YAgSe₂ (P2₁2₁2₁, orthorhombic) was studied in r²SCAN, where its enthalpy of formation equals -1.4 eV per atom.
Within AM05, Al₅Sb₃Se₃ (Pmm2, orthorhombic) (remark: doubtful: it includes the strain energy of another functional's geometry) is found to have an enthalpy of formation of -0.4 eV per atom.
Y5Ge4 (C2/m) was studied in MACE-MPA-0 (machine-learned potential), where its enthalpy of formation equals -0.8 eV per atom.
BeGeAs2 (I-42d) was studied in PET-MAD-S 1.6 (machine-learned potential), where its enthalpy of formation equals -0.2 eV per atom.
VMoSi₂Ge₂ (Aem2, orthorhombic) was studied in PET-OMat-S (machine-learned potential), where its enthalpy of formation equals -0.3 eV per atom.
TaPd₂ (I4/mmm, tetragonal) was studied in optPBE-vdW, where its enthalpy of formation equals -0.4 eV per atom.
Ra₂SrPtO₆ (Fm3̄m, cubic) was studied in r²SCAN, where its enthalpy of formation equals -2.0 eV per atom.
Within PET-OMat-S (machine-learned potential), MoCu₄Ni₃ (Pmm2, orthorhombic) is found to have an enthalpy of formation of 0.1 eV per atom.
Within PET-OMAD-S (machine-learned potential), Sc₆As₂SeS₃ (C2, monoclinic) is found to have an enthalpy of formation of -1.8 eV per atom.
Within GGA-PBEsol, ZrSc₂Ir₆Co₃ (C2/m, monoclinic) is found to have an enthalpy of formation of -0.5 eV per atom.
MgHf2S4 (C2/m) was studied in r²SCAN, where its enthalpy of formation equals -1.7 eV per atom.
Within HSE, HfZr₅C₃O₂ (Cm, monoclinic) is found to have an enthalpy of formation of -1.6 eV per atom.
Within HSE, Zr₂NbCN₂ (I4/mmm, tetragonal) (remark: doubtful: it includes the strain energy of another functional's geometry) is found to have an enthalpy of formation of -1.4 eV per atom.
Within r²SCAN, WMo₄Si₃ (I4/mcm, tetragonal) is found to have an enthalpy of formation of -0.4 eV per atom.
Cd₄SnS₄Se (R3m, rhombohedral) was studied in PET-OMat-S (machine-learned potential), where its enthalpy of formation equals -0.5 eV per atom.
Ti₆Ni₇Al₁₆ (Fm3̄m, cubic) was studied in LDA (remark: doubtful: it includes the strain energy of another functional's geometry), where its enthalpy of formation equals -0.6 eV per atom.
SnPtSSe₃ (Cm, monoclinic) was studied in r²SCAN+D3(BJ), where its enthalpy of formation equals -0.5 eV per atom.
Within r²SCAN, CaHf₄Zn₅ (P4/mmm, tetragonal) is found to have an enthalpy of formation of -0.2 eV per atom.
Mg6TiO8 (Fm-3m) was studied in SCAN+rVV10 (remark: doubtful: it includes the strain energy of another functional's geometry), where its enthalpy of formation equals -3.2 eV per atom.
Within rSCAN, Rb₂PbCd₂Se₄ (C2/m, monoclinic) (remark: doubtful: it includes the strain energy of another functional's geometry) is found to have an enthalpy of formation of -1.0 eV per atom.
Li4Sc3InTe8 (C2/m) was studied in r²SCAN, where its enthalpy of formation equals -1.2 eV per atom.
anatase titanium dioxide (I4₁/amd, tetragonal) was studied in MACE-MPA-0 (machine-learned potential), where its enthalpy of formation equals -3.2 eV per atom. In experiments on it, the formation enthalpy is -940 kJ/mol (anatase, 298 K).
Li2Si3GeAs6 (P1) was studied in r²SCAN, where its enthalpy of formation equals -0.3 eV per atom.
Within revTPSS, CoNi₂Sn₄ (R3̄m, rhombohedral) (remark: doubtful: it includes the strain energy of another functional's geometry) is found to have an enthalpy of formation of -0.2 eV per atom.